Calculated properties

We ran r2SCAN+rVV10//rev-vdW-DF2 on the surface reaction HI_ads + Cl_ads → HCl_ads + I_ads on Ru(0001) (remark: not checked against measurements) and found that its reaction energy for separately adsorbed reactants and products is -0.46 eV.
When H2O2 + GeH(SiH3)3 → H2O + GeH(SiH3)2(OSiH3) (in water) (1 molar in pure water, molecules treated as undissociated, explicit solvent omitted) is calculated with r2SCAN-D4/SMD//B3LYP-D4 (remark: checked against only a few measurements), the Gibbs free energy of reaction at 25 °C is -400.3 kJ mol⁻¹.
When a single gas-phase pair of neutral K and I atoms (head-on impact, CM-frame energies, lowest electronic state obtained) is calculated with scalar-relativistic MP2 (remark: not checked against measurements), the closest-approach distance at 1000 eV is 0.606 Å and the closest-approach distance at 3000 eV is 0.4113 Å.
When antipolar orthorhombic (Pbca) ZrO2 with Ti on 6.25% of the cation sites (clamped to the polar phase's (001) plane at +2% biaxial strain, in its own lowest orientation, one quasi-random Zr30Ti2O64 cell) is calculated with r2SCAN+rVV10, the volume per cation site is 34.01 Å^3 and the σ∥ (mean in-plane stress, tensile positive) is 7.6 GPa.
When gaseous Zn(C2H5)Cl (partial pressure 10 Pa in 100 Pa of N2) is calculated with unimolecular rate theory on ωB97M(2)//PBE0-D3(BJ) (remark: the same calculation in ωB97M-V missed its lab check on main-group rates), the base-10 logarithm of the total one-step unimolecular dissociation rate in s⁻¹ at 100 °C is -18.3, the base-10 logarithm of the total one-step unimolecular dissociation rate in s⁻¹ at 200 °C is -11.7, the base-10 logarithm of the total one-step unimolecular dissociation rate in s⁻¹ at 300 °C is -7.3, the base-10 logarithm of the total one-step unimolecular dissociation rate in s⁻¹ at 400 °C is -4.2 and the T_dec (total one-step unimolecular decomposition rate = 0.01 s⁻¹) is 495 °C.
When the gas-phase ion-pair formation e⁻ + ZnCl(OH) → Zn(OH)⁺ + Cl⁻ + e⁻ is calculated with PBE0-D3(BJ)//ωB97X-D3(BJ) (remark: not checked against measurements), the minimum energy thermochemically required for the reaction at 0 K is 9.62 eV.
When a free-standing (110) film of 10 cation layers cut from zinc blende (F-43m) GaN (bare slab, Miller indices for a 4.5 × 4.5 × 4.5 Å cell) is calculated with one-shot HSE06 on r2SCAN+rVV10 orbitals and geometries (remark: not checked against measurements; the k-mesh can miss a band edge), the IP (average of both sides) is 6.56 eV, the Eea averaged over the two sides is 3.78 eV and the calculated energy band gap (counting any surface states) is 2.78 eV.
We ran transition-state theory on rev-vdW-DF2//r2SCAN+rVV10 on the reaction N-H* + Ru(tmm)(CO)3 → N-Ru(CO)3(tmm·H)* (Ru(tmm)(CO)3 = tricarbonyl(trimethylenemethane)ruthenium) at a full inhibitor layer of benzotriazole (bound by benzotriazole + NH2* → C6H4N3* + NH3; 3.4 per nm²) on a-Si3N4 surface bearing 4.3 NH2 groups and 4.3 NH groups per nm² (in-plane cell area 1.16 nm², pressure of the gas 10 Pa) (remark: not checked against measurements; a higher saddle may lie on the way; from a constrained structure, not a true saddle; its edge-sharing tetrahedra may be unusually reactive; one patch of a glass that a learned potential made; the product can fall back, so it assumes a further step that takes 1 s; the slab has a lower form; the true top may be higher; with estimated vibrations) and found that its log10(r_net / s⁻¹) per site at 150 °C, competing reactions neglected is -36.8, its log10(r_net / s⁻¹) per site at 250 °C, competing reactions neglected is -32.4 and its log10(r_net / s⁻¹) per site at 350 °C, competing reactions neglected is -29.3.
When the (20-25) twin grain boundary in WC-structured WC is calculated with r²SCAN (remark: a lower structure may exist), the r_void,max (void center to nearest nucleus) is 1.99 Å.
When (diisopropylamino)silane adsorbed on a full inhibitor layer of aniline (bound by aniline → C6H6N* + ½ H2; 2.6 per nm²), less one molecule per cell, on clean molybdenum (110) surface (in-plane cell area 1.54 nm², pressure of the gas 10 Pa) is calculated with transition-state theory on r2SCAN+rVV10 (remark: not checked against measurements; with estimated vibrations), the log10 of the equilibrium fractional coverage of the molecular (non-dissociated) precursor state at 250 °C, ignoring its reactions is 0.0.
We ran harmonic transition-state theory on r2SCAN+rVV10//rev-vdW-DF2 on IrH(PF3)* → Ir(PF3)* + H* on Al/Ir-terminated IrAl(110) (remark: the same calculation in rev-vdW-DF2 missed its lab check on barriers) and found that its 200 °C forward rate constant, log10(k/s⁻¹) is 9.2, its 300 °C forward rate constant, log10(k/s⁻¹) is 9.9, its 400 °C forward rate constant, log10(k/s⁻¹) is 10.5 and its 300 °C reverse rate constant per site at unit coverages, log10(k/s⁻¹) is 11.2.
We ran RPBE-D3//r2SCAN+rVV10 on atomic O adsorbed on bare monoclinic ZrO2(-111) (coverage 0.75 per nm²) (remark: not checked against measurements) and found that its energy of adsorption, negative when adsorption is favorable is -2.57 eV and its E_ads (vs. ½ O2) is 0.33 eV.
When TiBr adsorbed on TiN(100) exposing both N and Ti atoms is calculated with optB88-vdW//rev-vdW-DF2 (remark: the same calculation in rev-vdW-DF2 missed its lab check), the reaction energy of formation from solid titanium, gaseous HBr and gaseous H2 is -0.84 eV.
We ran HSE06 on r2SCAN geometries on an O atom (bonded to 3 In and 1 Ga; to 2 In and 1 Ga without the defect; 3.21 Å from the defect) at an O vacancy holding one H (charge -1; as H on metal; the missing O was bonded to 2 In and 1 Ga; nearest metals In at 2.0 Å, In at 2.0 Å, In at 3.4 Å, In at 3.4 Å and In at 3.5 Å) in amorphous In-Ga oxide (In:Ga = 3:1) (remark: such values missed their lab check; a learned potential made the glass; metals trap two of the electrons, and in HSE06 such forms are almost never as stable as charge +1) and found that its NQCC C_Q for ¹⁷O is -2.68 MHz.
We ran rev-vdW-DF2 on r2SCAN+rVV10 geometries on the reaction P-O + HF → P-F + H-O of one molecule with one P-O bond in BPSG with an atomic ratio B:P:Si = 3:2:14 (modeled as Si28B6P4O75) (for the bond that gave the lowest TS in the search) (remark: barely checked against measurements; the glass is a bond-switching model; probably about 0.2 eV too low, to judge by coupled cluster on molecules; the molecule may have easier ways to react; a higher saddle may lie on the way; the H passes by way of another atom) and found that its ΔE‡ relative to the molecule's lowest minimum beside the bond is 0.99 eV.
When the reaction Hacac → acac* + H* (by O-H scission; Hacac = acetylacetone (enol)) on clean tungsten (110) surface (in-plane cell area 1.13 nm², pressure of the gas 10 Pa) is calculated with transition-state theory on r2SCAN+rVV10 (remark: this method missed its lab check on sticking probabilities; with estimated vibrations), the log10(r_net / s⁻¹) per site at 150 °C, competing reactions neglected is 2.4, the log10(r_net / s⁻¹) per site at 250 °C, competing reactions neglected is 4.1, the log10(r_net / s⁻¹) per site at 350 °C, competing reactions neglected is 4.3 and the log10(r_net / s⁻¹) per site at 450 °C, competing reactions neglected is 4.3.
When sodium replacing indium in bixbyite diindium trioxide [#206] (charge 0, on the In site with 6 O at 2.13 to 2.23 Å, atom: In with 5 O at 2.08 to 2.21 Å, 3.4 Å from the defect) is calculated with r2SCAN ΔSCF (remark: such values missed their lab check, which had only other elements), the In 3d BE shift referenced to the same crystallographic site in the pristine host is 0.14 eV, the ΔEB(In 3d) relative to the perfect-crystal In site average is 0.16 eV, the initial-state term of ΔEB(In 3d) (defective minus perfect crystal, same site) is 0.18 eV and the ΔEB(In 3d) due to final-state effects (vs. the same site in the pristine host) is -0.04 eV.
When interstitial-type H defect near the boundary of non-crystalline SiO2 on non-crystalline InGaZnO4 (1.9 Å from interface 2 in a-InGaZnO4, bonded to 1 O for q = +1 and to 1 Zn for q = -1) is calculated with r²SCAN (remark: one site in one model; one charge is only metastable; the glass itself may hold the carrier; the same calculation in HSE06 missed its lab check), the (+1/-1) charge transition level above the a-InGaZnO4 VBM is 2.39 eV.
We ran HSE06 on r2SCAN geometries on an O atom (bonded to 1 In and 3 Zn; 2.86 Å from the defect) at interstitial H (charge -1; as a hydroxyl; nearest metals Ga at 2.3 Å, Ga at 2.3 Å, Zn at 2.4 Å, Zn at 2.5 Å and In at 3.2 Å) in amorphous InGaZnO4 (cooled at 270 K/ps) (remark: such values missed their lab check; a learned potential made the glass; metals trap two of the electrons, and in HSE06 such forms are almost never as stable as charge +1; includes a lasting rearrangement of the glass) and found that its NQCC C_Q for ¹⁷O is 2.81 MHz.
We ran PBEsol on r2SCAN+rVV10 geometries on a wurtzite GaN(0001) slab between two WSi2(110) contacts held at equal potential (8 cation planes thick, tetragonal WSi2 strained to fit the film, abrupt single-domain model) (remark: the same calculation in r2SCAN+rVV10 missed its lab check; the electrode is strained by up to 6.1%; an electrode reconstructed; a band edge may be pinned at the Fermi level; includes any change in the interface's bonding) and found that its change in the interfacial barrier EC − EF on ferroelectric switching (P away from minus toward the electrode) is -0.84 eV.
When gold replacing germanium in rhombohedral germanium(II) telluride (Δμi = 0 for all elements, relative to the elemental phases) is calculated with r2SCAN+rVV10 with HSE06 band edges (remark: not checked against measurements), the defect formation energy E^f for a mid-gap Fermi level is 0.06 eV and the energetically most favorable charge state, Fermi level halfway between VBM and CBM is -1 e.
When the nitrogen-aluminum pair (N(O)–Al(Zr)) in monoclinic HfZrO4 (hafnium zirconate) [#7] (atomically ordered alloy, global-minimum geometry for each charge state q) is calculated with r²SCAN (remark: the supercell may bias an open shell's anisotropy; not checked against measurements), the lowest principal elastic dipole moment at charge +1 and EF = Ev (positive sign: defect expands the lattice) is -0.5 eV, the second-largest principal value of the elastic dipole tensor Pij at q = +1 with the Fermi level at the valence band edge (positive sign for expansion) is 1.2 eV and the largest eigenvalue of the defect force-dipole tensor at charge +1, with the Fermi level at the valence band edge (positive when the defect expands the lattice) is 3.5 eV.
When interstitial Pd in monoclinic HfO2 [P21/c] (in the lowest form on its migration path) is calculated with GGA-PBEsol (remark: not checked against measurements), the relaxation volume in charge state 0 is 10.1 Å^3.
When the gas-phase dissociation GaI3 → GaI2 + I is calculated with r2SCAN-D4//ωB97X-D3(BJ) (remark: not checked against measurements), the 0 K bond dissociation energy is 2.73 eV.